Computed values

GeSiO4 (space group P21), neutral O vacancy (site 4 of 4), 24-atom cell, from the pure elements; PBE+D3(BJ) (remark: doubtful: it includes the strain energy of another functional's geometry); E_f 3.88 eV
B1 lanthanum antimonide; r2SCAN+D4; heat of formation -1.53 eV atom⁻¹; vs expt.: formation enthalpy -70.8 kcal/mol (NaCl type)